DFT results

HSE12 gives a slab model of the (110) surface of Mg-Zn-Ga compound Mg4ZnGa (≈12-Å-thick layer) (remark: doubtful) a density of states within about 0.2 eV of the Fermi energy of 0.344 states/eV per atom.
GGA-PBEsol predicts that the Ca-Mg-La compound Ca3Mg4La [P4/mmm] has a density of states within about 0.2 eV of the Fermi energy of 1.035 states/eV per atom, a Hill shear modulus of 10.72 GPa, a VRH-averaged elastic modulus E of 28.51 GPa, an elastic stiffness coefficient c11 of 31.10 GPa, an elastic stiffness coefficient c12 of 28.26 GPa and an elastic stiffness coefficient c13 of 25.87 GPa.